formula  case  functional  remark  result
gaseous AlCl(SMe)⁻  singlet, anion of: chloro(methanethiolato)aluminium  ωB97X-D3(BJ)  -  Al Hirshfeld charge -0.15 e; Cl Hirshfeld charge -0.42 e; Hirshfeld charge on the methanethiolato ligand -0.43 e
gaseous AlH(iPr)  name: hydrido(isopropyl)aluminium  ωB97X-D3(BJ)  -  Al Hirshfeld charge 0.33 e; charge from Hirshfeld population analysis on the lone H bound to the central Al -0.17 e; isopropyl Hirshfeld charge -0.17 e; Hirshfeld spin density on Al 0.78; Hirshfeld spin population ρ_spin of the single-atom H substituent on the central Al 0.08; Hirshfeld spin population on the isopropyl ligand 0.14
gaseous Al(NEt2)⁺  doublet, cation of: (diethylamido)aluminium  ωB97X-D3(BJ)  -  Al Hirshfeld charge 0.72 e; Hirshfeld charge of the diethylamido group 0.28 e; Hirshfeld spin density on Al 0.81; spin population on the NEt₂ group from Hirshfeld partitioning 0.19
gaseous AlH3(thf)⁺  doublet, cation of: trihydrido(tetrahydrofuran)aluminium  ωB97X-D3(BJ)  -  Al Hirshfeld charge 0.59 e; least positive Hirshfeld partial charge on a single terminal hydrogen at the aluminum center -0.11 e; maximum Hirshfeld charge among terminal H ligands on the Al center 0.00 e; Hirshfeld charge on the tetrahydrofuran ligand 0.52 e; Hirshfeld spin density on Al 0.31; lowest Hirshfeld spin on a single terminal H at the Al centre 0.00
gaseous AlH2(NHtBu)⁻  doublet, anion of: (tert-butylamido)dihydridoaluminium  ωB97X-D3(BJ)  the ion is at best metastable  Al Hirshfeld charge -0.09 e; charge from Hirshfeld population analysis on each terminal H bound to the central Al -0.24 e; Hirshfeld charge on the tert-butylamido ligand -0.43 e; Hirshfeld spin density on Al 0.76; Hirshfeld spin population on each terminal H atom bonded to the central Al 0.05; Hirshfeld spin population on the tert-butylamido ligand 0.14
gaseous AlBr3(py)⁺  doublet, cation of: tribromo(pyridine)aluminium  ωB97X-D3(BJ)  -  Al Hirshfeld charge 0.42 e; minimum Hirshfeld atomic charge q(Br) -0.10 e; highest net charge on an individual bromine atom from Hirshfeld population analysis 0.09 e; Hirshfeld charge on the pyridine ligand 0.49 e; Hirshfeld spin density on Al 0.01; lowest Hirshfeld spin population among the bromine atoms 0.00
gaseous Al(MeCp)  name: (methylcyclopentadienyl)aluminium  ωB97X-D3(BJ)  -  Al Hirshfeld charge 0.07 e; total Hirshfeld charge of the CH₃C₅H₄ fragment -0.07 e
gaseous AlEt2Cl⁻  doublet, anion of: chlorodiethylaluminium  ωB97X-D3(BJ)  -  Al Hirshfeld charge 0.11 e; Hirshfeld charge per ethyl ligand -0.37 e; Cl Hirshfeld charge -0.38 e; Hirshfeld spin density on Al 0.73; Hirshfeld spin population on each ethyl ligand 0.1; Hirshfeld spin density on Cl 0.06